Simulation summary

formula & system & method & remark & ¹¹⁵In quadrupole coupling C_Q (eQV_zz/h) [MHz] \\
\hline
amorphous InGaZnO4 of low density (5.53 g/cm³) & In atom (bonded to 6 O at 2.08 to 2.55 Å), defect-free, quenched sample 1 & r2SCAN with semicore states & such values missed their lab check, which had only other elements; a learned potential made the glass & -240 \\